Simulation summary

crystal  case  functional  remark  result
amorphous Si3N4 with 4.3 NH2/nm² and 4.3 NH/nm²  band of the N-H stretch of NH bonded to two Si (one mode per cell) at the reacting site before the step N-H* + SiMe3(NMe2) → N-SiMe3* + HNMe2, lateral cell size 1.2 nm²  r²SCAN+rVV10  not checked against measurements; one small patch, and a learned potential made the glass  infrared intensity I⊥ (per cell, field perpendicular to the surface plane) 1.5 km/mol
hydroxylated α-cristobalite SiO2(101) (single silanols, 4.9 OH/nm²)  band of the Si-O stretch of OH bonded to Hf and Si (one mode per cell) at the reacting site after the step O-H* + HfBr4 → O-HfBr3* + HBr, lateral cell size 1.6 nm²  GGA-PBEsol  not checked against measurements; the product may have lower forms; less sure, as it couples to atoms that were held; rough, from few k-points  per-cell infrared absorption intensity summed over x and y in the surface plane 420 km/mol
amorphous InGaZnO4 surface carrying 6.9 × 10¹⁴ OH/cm²  band of the symmetric Mo-O stretch of O bonded to Mo (one mode per cell) at the reacting site before the step O-MoO2Cl* + H2O → O-MoO2(OH)* + HCl (earlier: MoO2Cl2 binds at O-H and loses Cl as HCl), lateral cell size 1.2 nm²  rev-vdW-DF2  not checked against measurements; one small patch, and a learned potential made the glass  infrared intensity I⊥ (per cell, field perpendicular to the surface plane) 32 km/mol
(2×1) Si(001) with Cl termination everywhere else  band of the antisymmetric Si-Cl stretch of Cl bonded to Si (one mode per cell) at the reacting site after the step SiHCl3(g) → SiHCl2* + Cl* (at the two atoms of one dimer (bare Si and bare Si)), lateral cell size 2.4 nm²  r²SCAN+rVV10  not checked against measurements; the product may have lower forms  infrared intensity I⊥ (per cell, field perpendicular to the surface plane) 0.0 km/mol
hydroxylated (-111) surface of monoclinic HfO2 with 2.3 terminal OH/nm² and 2.3 bridging OH/nm²  band of the Hf-O stretch of OH bonded to two Hf (mixed with the bend of OH bonded to two Hf; the higher in wavenumber of 2 such; one mode per cell) at the reacting site after the step O-H* + HfCl4 → O-HfCl3* + HCl, lateral cell size 1.3 nm²  rev-vdW-DF2  not checked against measurements; the product may have lower forms; less sure, as it couples to atoms that were held  infrared intensity I⊥ (per cell, field perpendicular to the surface plane) 0.2 km/mol
bare Ru(0001) surface  band of the bend of CH bonded to two C and Ru (mixed with the C-C stretch of CH bonded to two C and Ru; the 4th highest in wavenumber of 7 such; 6 modes per cell) at the reacting site after the step RuCp2 → Ru(C5H5)* + C5H5*, lateral cell size 1.0 nm²  rev-vdW-DF2  not checked against measurements; the product may have lower forms  infrared intensity I⊥ (per cell, field perpendicular to the surface plane) 1.2 km/mol